Calculated properties

compound & system & functional & remark & result \\
\hline
single W adatom on α-cristobalite SiO2(101) with 4.9 F per nm² & before reaction with the surface & HSE06+D3(BJ)//r²SCAN+rVV10 & the same calculation in r2SCAN+rVV10 missed its lab check; rests on an intact structure that is metastable against reacting with the surface & E$_{bind}$ vs. free atom (> 0 if bound) 0.35 eV \\
reaction of adsorbed Ta(NH$_{2}$)F$_{4}$ with adsorbed H to form adsorbed Ta(NH$_{2}$)F$_{3}$ and HF on the N-terminated (10$\bar{1}$1) surface of ε-TaN & - & harmonic transition-state theory on r²SCAN+rVV10//rev-vdW-DF2 & the same calculation in rev-vdW-DF2 missed its lab check on barriers; a reactant or product has no intact minimum & log10 of the forward reaction rate per site in s⁻¹ at unit coverages and 200 °C -14.0; log10 of the forward reaction rate per site in s⁻¹ at unit coverages and 300 °C -9.2; log10 of the forward reaction rate per site in s⁻¹ at unit coverages and 400 °C -5.9 \\
amorphous InZnO_x (In/Zn = 1/1) & O atom (bonded to 4 Zn; 3.71 Å from the defect) at an O vacancy holding one H (charge -1; as H on metal; the missing O was bonded to 3 In and 1 Zn; nearest metals In at 1.7 Å, In at 2.3 Å, In at 2.5 Å, In at 2.5 Å and Zn at 3.5 Å) & HSE06 on r²SCAN geometries & such values missed their lab check; a learned potential made the glass; it may ionize in a larger cell; metals trap two of the electrons, and in HSE06 such forms are almost never as stable as charge +1; the sign means little, as η is near 1 & ¹⁷O quadrupolar coupling constant C_Q 2.31 MHz \\
a-InGaZnO (In:Ga:Zn = 2:3:1) & 24 In atoms, non-defective cell, melt-quench realization 2 & r²SCAN & not checked against measurements; a learned potential made the glass & In 1s XPS binding energy shift from the all-In average (initial-state approximation, mean of the 9 sites coordinated to 5 O) 0.19 eV; In 1s XPS binding energy shift from the all-In average (initial-state approximation, mean of the 14 sites coordinated to 6 O) -0.15 eV \\
(110) surface of ZnF$_{2}$ & reaction Zn* + 2 F* + 2 C2H6(g) → Zn vacancy + Zn(C2H5)2(g) + 2 HF(g) at a top Zn atom (originally bonded to 5 F), 1.65 nm^2 surface supercell & r²SCAN+rVV10 & this method missed its lab check on which materials etch & ΔE$_{overall}$ per atom removed 6.06 eV \\
the reaction SiH3N(CH3)2* → N(CH3)2* + SiH3* on Si-terminated TiSi(210) (axes b < c < a) & - & r²SCAN+rVV10//rev-vdW-DF2 & the same calculation in rev-vdW-DF2 missed its lab check & energy barrier for the surface reaction from the adsorbed initial state 0.63 eV; transition-state energy relative to the gas-phase reactant -1.09 eV \\
bare Mo(110) & Cl atom (bonded to 3 Mo of the surface) of the adsorbed product of the step MoCl5 → MoCl4* + Cl*, coverage 0.89 per nm² & PBEsol ΔSCF on r²SCAN+rVV10 geometries & its lab check passed, but had no case like this; the product may have lower forms & Fermi-referenced Cl 2p3/2 XPS binding energy calibrated to a single measured peak 199.41 eV \\
gas-phase reaction Hf(CH3O)3Cp + Si(OH)(NH2)3 → Hf(OSi(NH2)3)(CH3O)3 + CpH & second reactant: a molecular model of a silanol on nitride; surface modeled: silicon nitride & PW6B95-D3(BJ)//ωB97X-D3(BJ) & not checked against measurements; another of the model's groups binds in the highest saddle, which may lie too low & Δ‡H at 298 K (singlet PES, referenced to separated reactants) 12.8 kJ/mol \\